First-principles data

Compound; Case; Theory; Remark; Alloy formation energy referenced to the corresponding MoS₂ and WS₂ sheets [meV/atom]
ordered Mo₀.₂₅W₀.₇₅S₂; ultrathin sheet; PBEsol; doubtful: the cell and its end members may not have kept one structure; -1.576
Mo3WS8; sheet; HSE06; doubtful: it includes the strain energy of another functional's geometry; -1.649